Simulation summary

MnHgLi$_{2}$Cl$_{6}$ (space group R3) | hybrid DFT (HSE06) | theoretical lowest direct bandgap 3.24 eV | theoretical energy gap including spin-orbit interaction 3.23 eV
IrBaSi (space group Cmce) | DFT (r2SCAN) | absorption cross section per unit volume of a small sphere in water from 400 to 700 nm 20 μm²/μm³ | absorption cross section per unit volume of a small sphere in water from 700 to 1350 nm 7.3 μm²/μm³
SnMgPr (space group Pnma) | DFT (r2SCAN) | atomic volume 27.5 A^3/atom
BrCl (space group Cmcm) | r2SCAN+rVV10 shifted to the HSE06 gap | optical absorption edge at 1 μm⁻¹ (direct transitions only) 3.29 eV | theoretical absorption onset relative to the band gap 0.34 eV | optical absorption edge at 10 μm⁻¹ (direct transitions only) 3.77 eV | optical absorption coefficient for vertical transitions at a wavelength of 589 nm 0.00 per μm | photovoltaic efficiency limit of a 0.5 μm film from direct optical transitions 2.2 %
Zn$_{3}$Ni$_{4}$Nb (space group R-3m) | DFT (r2SCAN) | electric field gradient (EFG) V$_{zz}$ at niobium nuclei 2.50 ×10²¹ V/m² | η$_{Q}$(Nb) 0.00 | abs(C$_{Q}$) for Nb 19.4 MHz | highest zero-field quadrupole resonance frequency of the Nb nuclei 3.23 MHz
PtAgLi$_{2}$F$_{8}$ (space group Cmmm) | DFT (r2SCAN) | electron effective mass 24.00 m_e
GaBaF$_{6}$ (space group R-3m) | DFT (r2SCAN) | real part of the dielectric function at 633 nm 1.2 | optical dielectric constant (imaginary part, 633 nm) 0.04
SnTeS4 (space group C2/m) | hybrid DFT (HSE06) | theoretical energy gap 1.15 eV
NiTiH$_{3}$ (space group Cmcm) | DFT (r2SCAN) | ε$_{2}$ at 0.5 eV excluding the intraband (Drude) term 30 | ε$_{2}$ at 0.75 eV excluding the intraband (Drude) term 24 | ε$_{2}$ at 1 eV excluding the intraband (Drude) term 24 | ε$_{2}$ at 1.25 eV excluding the intraband (Drude) term 24 | ε$_{2}$ at 1.5 eV excluding the intraband (Drude) term 20 | ε$_{2}$ at 2 eV excluding the intraband (Drude) term 17
Pd$_{12}$NbZr$_{3}$ (space group P4/mmm) | DFT (r2SCAN) | atomic volume 15.8 A^3/atom
MgRuNbO6 (space group P42nm) | DFT (r2SCAN) | net magnetic moment μ 0.00 μB/atom
Ga$_{2}$TlKCl$_{8}$ (space group R-3) | r2SCAN+rVV10 | electric field gradient (EFG) V$_{zz}$ at gallium nuclei -0.85 ×10²¹ V/m² | η$_{Q}$(Ga) 0.00 | abs(C$_{Q}$) for Ga 3.52 MHz | highest zero-field quadrupole resonance frequency of the Ga nuclei 1.76 MHz
Al$_{3}$Rh$_{2}$V (space group P4/mmm) | DFT (r2SCAN) | plasma energy ħω_p 3.13 eV | rms electron group velocity at E$_{F}$ 3.23 ×10⁵ m/s | ρ$_{0λ}$ product 18.4 ×10⁻¹⁶ Ω m² | min. plasma freq. 2.48 eV | ħω_p (max) 3.41 eV | electrical resistivity times electron mean free path (ρ·λ) for transport along the best axis 14.7 ×10⁻¹⁶ Ω m²
Al$_{2}$RuNi$_{9}$ (space group P4/mmm) | DFT (r2SCAN) | ε$_{2}$ at 3 eV excluding the intraband (Drude) term 12 | ε$_{2}$ at 5 eV excluding the intraband (Drude) term 6.0
Zr10CoBi6 (space group P-31m) | DFT (r2SCAN) | Zr 4d orbital occupancy per atom 3.2 | occupied Zr 4d band center relative to the Fermi level -1.94 eV | Co 3d orbital occupancy per atom 7.8 | occupied Co 3d band center relative to the Fermi level -2.11 eV | Bi 6s orbital occupancy per atom 1.6 | occupied Bi 6s band center relative to the Fermi level -11.93 eV
AlZn$_{17}$Ca (space group R3m) | DFT (r2SCAN) | electric field gradient (EFG) V$_{zz}$ at calcium nuclei 0.66 ×10²¹ V/m² | η$_{Q}$(Ca) 0.00 | abs(C$_{Q}$) for Ca 0.656 MHz | highest zero-field quadrupole resonance frequency of the Ca nuclei 0.141 MHz | electric field gradient (EFG) V$_{zz}$ at aluminum nuclei 0.61 ×10²¹ V/m² | η$_{Q}$(Al) 0.00
MgNaRbTe$_{2}$ (space group I-4m2) | r2SCAN+rVV10 | VB1–VB2 splitting 0.18 eV
CuLaCl$_{4}$ (space group I4$_{1}$/amd) | r2SCAN+rVV10 | heat of formation -2.04 eV/atom
Tl2ScGaCl6 (space group R-3) | r2SCAN + SOC | spin splitting of the valence band 0.00 meV | valence-band spin-splitting constant 0.00 eV Å | spin-orbit-induced spin splitting in the conduction band 0.00 meV | conduction band spin splitting parameter α$_{c}$ 0.00 eV Å
Zr4Rh3Pt (space group Pm) | DFT (r2SCAN) | CIELAB lightness L* 77 | a* (CIELAB colour) 1 | yellowness (b*) 0.00 | C*$_{ab}$ 1
BiOS (space group I4/mmm) | r2SCAN+rVV10 | VB1–VB2 splitting 0.16 eV
MgRuPdSn (space group F-43m) | DFT (r2SCAN) | plasma energy ħω_p 4.74 eV | rms electron group velocity at E$_{F}$ 5.89 ×10⁵ m/s | ρ$_{0λ}$ product 14.6 ×10⁻¹⁶ Ω m²
PdHgTeO$_{6}$ (space group P-31c) | DFT (r2SCAN) | electron effective mass 0.46 m_e
CaNi5Si2 (space group Immm) | DFT (r2SCAN) (remark: metallic, and in good metals electrons carry most of the heat) | ratio of bulk to shear moduli (K/G) 1.86 | speed of longitudinal sound waves 6.17 km s⁻¹ | S-wave velocity V$_{S}$ 3.45 km s⁻¹ | Debye-averaged speed of sound 3.84 km s⁻¹ | Debye temperature 483 K | glass limit of κ$_{lat}$ 1.3 W/m·K